First-principles data

Within r2SCAN, the C interstitial in nickel monosilicide (Pnma, #62) (energetically preferred site, C with 3 Si and 3 Ni neighbors) is found to have a shortest C-Si interatomic distance of 1.81 Å, a shortest C-Ni interatomic distance of 1.91 Å and a distance between the C atom and the closest Ni site of the perfect lattice of 1.54 Å.